C diffusion along the (21-31) twin boundary in hcp Ru by DFT (r2SCAN) (remark: this method missed its lab check) → segregation energy from its most stable site in bulk Ru (negative if bound) -1.44 eV